DFT results

formula, space group, system, method, result
GeSiO4, Cmmm, -2% uniaxial strain along [100], PET-OMat-S+D3(BJ) (machine-learned potential), V/N 9 Å^3/atom
tin diselenide, -, 2D form, HSEsol, CBM depth below vacuum 5.1 eV